LDA predicts that RbPbI₂Br (Pmmm, No. 47) (at 1.5 GPa, starting from the P21/m structure) (remark: doubtful: it includes the strain energy of another functional's geometry) has an enthalpy with the Pmmm phase taken as zero of -0.140 meV/atom.